Computed values

HCHO(a) → HCO(a) + H(a) on Ru(0001) precovered with 2.9 trimethylenemethane/nm², 1.02 nm² cell, tmm: trimethylenemethane / harmonic transition-state theory on RPBE//rev-vdW-DF2 (remark: an adsorbed state may be short-lived) / log10 of the backward rate constant in site⁻¹ s⁻¹ at 300 °C and unit coverages: 9.3